Computed values

r2SCAN gives BaFeSi4O10 (space group P4/ncc) a cohesive energy (E_c) of 6.22 eV per atom.

r2SCAN predicts that jadarite (LiNaHSiB3O8) has a cohesive energy (E_c) of 5.88 eV per atom.

r2SCAN predicts that α-Sn2Pd has a cohesive energy (E_c) of 3.87 eV per atom.

r2SCAN predicts that bixbyite In2O3 (space group Ia-3) has a cohesive energy (E_c) of 4.51 eV per atom. When In2O3 (Ia-3) is measured, the cohesive energy is 4.4626 eV per atom (cubic, 0 K).

r2SCAN gives Cd4As2Br3 (space group #205) a cohesive energy (E_c) of 2.20 eV per atom.

RPA gives LiF (lithium fluoride) (geometry: r2SCAN) a cohesive energy (E_c) of 4.24 eV per atom. When it is measured, the cohesive energy is 204 kcal/mol (six-coordinate structure).

r²SCAN+rVV10 predicts that BaMnF4 (barium manganese fluoride) (space group #36) has a cohesive energy (E_c) of 5.12 eV per atom.

r2SCAN predicts that Li2SiO3 (lithium metasilicate) (space group #36) has a cohesive energy (E_c) of 5.44 eV per atom.

AFQMC predicts that rutile zinc fluoride (geometry: r2SCAN) has a cohesive energy (E_c) of 3.65 eV per atom. In the lab, it shows a cohesive energy of 244.8 kcal/mol.

r2SCAN predicts that Rh2VSn (space group I4/mmm) has a cohesive energy (E_c) of 5.16 eV per atom.

AFQMC gives tetragonal potassium bifluoride (geometry: r2SCAN) a cohesive energy (E_c) of 3.66 eV per atom.

r2SCAN gives C14 Mn2Hf (space group #194) a cohesive energy (E_c) of 4.46 eV per atom.

r2SCAN gives KBO2 (potassium metaborate) (space group #167) a cohesive energy (E_c) of 5.63 eV per atom.

r2SCAN predicts that PdTe2 (space group P-3m1) has a cohesive energy (E_c) of 3.22 eV per atom.

r²SCAN+rVV10 gives Y5Si3 (space group #193) a cohesive energy (E_c) of 5.32 eV per atom.

RPA predicts that β-germanium nitride (space group #176) (geometry: r2SCAN) has a cohesive energy (E_c) of 4.52 eV per atom.

r2SCAN predicts that langasite-type STGS has a cohesive energy (E_c) of 6.01 eV per atom.

r2SCAN gives BaFe12O19 (barium hexaferrite) (space group #194) a cohesive energy (E_c) of 5.29 eV per atom.

diffusion Monte Carlo gives rhombohedral SbI3 (space group R-3) (on the r2SCAN+rVV10 structure) a cohesive energy (E_c) of 1.96 eV per atom. As measured, it has a cohesive energy of 1.73 eV per atom (heats of formation).

r2SCAN predicts that ZrCuCsS3 (space group #63) has a cohesive energy (E_c) of 4.69 eV per atom.

AFQMC gives BeSO4 (beryllium sulfate) (space group #82) (geometry: r2SCAN) a cohesive energy (E_c) of 4.92 eV per atom.

RPA gives ZrCl4 (space group P2/c) (on the r2SCAN+rVV10 structure) a cohesive energy (E_c) of 4.11 eV per atom. As measured, it has a cohesive energy of 4.28 eV per atom (heats of formation).

r2SCAN predicts that Ni (nickel) has a cohesive energy (E_c) of 4.65 eV per atom. When Ni (Fm-3m) is measured, the cohesive energy is 4.44 eV per atom (fcc).

r2SCAN gives spinel zinc cobaltite a cohesive energy (E_c) of 4.65 eV per atom.